First-principles data

When Ga2S3 (I4_1md) (+2% uniaxial strain along [001], other dimensions held) is calculated with PBEsol, the directional harmonic mean hole mass ⟨1/mh*⟩⁻¹ is 0.608 m0, the energy difference ΔE with respect to the unstrained lattice is 1.177 meV per atom and the uniaxial tensile stress (negative in compression) is 1.027 GPa. When cubic double perovskite Sr2AlNbO6 is calculated with HISS (remark: doubtful), the directional harmonic mean hole mass ⟨1/mh*⟩⁻¹ is 1.087 m0. When Fr2TeCl6 (Fm-3m) (+2.4% biaxial strain in the (110) plane) is calculated with r2SCAN (remark: doubtful), the directional harmonic mean hole mass ⟨1/mh*⟩⁻¹ is 2.554 m0. We ran PBEsol on Sr4PbTe5 (I4/mmm) (remark: doubtful) and found that its directional harmonic mean hole mass ⟨1/mh*⟩⁻¹ is 0.211 m0. When C4H11NO2S (Pmn2_1) is calculated with TASK, the directional harmonic mean hole mass ⟨1/mh*⟩⁻¹ is 1.712 m0. We ran rVV10 on C9H4IN3S2 (P2_1/c) (remark: doubtful: it relaxed to a cell whose proportions differ from the given one's by over 8%) and found that its directional harmonic mean hole mass ⟨1/mh*⟩⁻¹ is 5.832 m0, its Voigt–Reuss–Hill shear modulus is 3.84 GPa, its Young's modulus (Voigt–Reuss–Hill average) is 10.54 GPa and its Poisson's ratio (Hill) is 0.371. We ran PBEsol on Nb4Ir4Ga2BiSb (I-4) (+6.75% shear strain between [110] and [001]) and found that its directional harmonic mean hole mass ⟨1/mh*⟩⁻¹ is 0.499 m0, its energy difference ΔE with respect to the unstrained lattice is 20.83 meV per atom and its stress in shear is 5.184 GPa. We ran LDA on C10H6S2 (P-1) (at 0.5 GPa) (remark: doubtful) and found that its directional harmonic mean hole mass ⟨1/mh*⟩⁻¹ is 3.232 m0. When PbCd4Se5 (Imm2) (-1.5% uniaxial strain along [001]) is calculated with PBEsol, the directional harmonic mean hole mass ⟨1/mh*⟩⁻¹ is 2.705 m0, the energy difference ΔE with respect to the unstrained lattice is 0.378 meV per atom and the uniaxial tensile stress (negative in compression) is -0.230 GPa. We ran r2SCAN+D3(BJ) on montroydite (HgO) (Pnma) (-2.4% uniaxial strain along [010], other dimensions held) (remark: doubtful) and found that its directional harmonic mean hole mass ⟨1/mh*⟩⁻¹ is 1.237 m0. We ran r2SCAN+rVV10 on Si2H7NS (Cc) (remark: doubtful) and found that its directional harmonic mean hole mass ⟨1/mh*⟩⁻¹ is 1.798 m0. We ran HSE06 on K3InF6 (I4/m) (remark: doubtful) and found that its directional harmonic mean hole mass ⟨1/mh*⟩⁻¹ is 5.429 m0. We ran LDA on CSe2 (P4_2/mnm) (at 2 GPa) (remark: doubtful) and found that its directional harmonic mean hole mass ⟨1/mh*⟩⁻¹ is 0.523 m0. When CCl2F3I (Cmce) (+1.2% uniaxial strain along [001]) is calculated with rev-vdW-DF2, the directional harmonic mean hole mass ⟨1/mh*⟩⁻¹ is 1.414 m0. When Ge7S2SeTe4 (R3m) (+1.6% biaxial strain in the (0001) plane) is calculated with PBEsol, the directional harmonic mean hole mass ⟨1/mh*⟩⁻¹ is 0.096 m0, the energy difference ΔE with respect to the unstrained lattice is 3.842 meV per atom and the mean in-plane stress (negative in compression) is 1.660 GPa. We ran non-SCC DFTB+LJ (tight binding) on C22H18B2 (P2_1/c) (at 8 GPa) (remark: doubtful) and found that its directional harmonic mean hole mass ⟨1/mh*⟩⁻¹ is 6.195 m0. When WInO4 (P-3m1) (-1% biaxial strain in the (10-10) plane) is calculated with PBEsol (remark: doubtful), the directional harmonic mean hole mass ⟨1/mh*⟩⁻¹ is 2.465 m0. We ran r2SCAN on FrRb2NbTe4 (I-42m) and found that its directional harmonic mean hole mass ⟨1/mh*⟩⁻¹ is 0.914 m0. We ran r2SCAN on Pb2TiSnO6 (P4/mmm) and found that its directional harmonic mean hole mass ⟨1/mh*⟩⁻¹ is 0.516 m0. When GeH4 (I-43m) (at 1 GPa) is calculated with rVV10, the directional harmonic mean hole mass ⟨1/mh*⟩⁻¹ is 0.837 m0. When Cs2CuAuCl2Br4 (I4/mmm) (-3% uniaxial strain along [100], other dimensions held) is calculated with TASK (remark: doubtful), the directional harmonic mean hole mass ⟨1/mh*⟩⁻¹ is 0.358 m0. We ran r2SCAN on Li10Zn4O9 (P42/nmc) (+1.5% biaxial strain in the (001) plane) and found that its directional harmonic mean hole mass ⟨1/mh*⟩⁻¹ is 1.809 m0, its energy difference ΔE with respect to the unstrained lattice is 2.555 meV per atom and its mean in-plane stress (negative in compression) is 2.861 GPa. We ran SG4 on C14H14I6Sn (Cc) (at 3 GPa) (remark: doubtful: the gap is so narrow that the bands may be inverted) and found that its directional harmonic mean hole mass ⟨1/mh*⟩⁻¹ is 0.702 m0. When HfZrPdS6 (P1) is calculated with WC (remark: doubtful), the directional harmonic mean hole mass ⟨1/mh*⟩⁻¹ is 1.270 m0.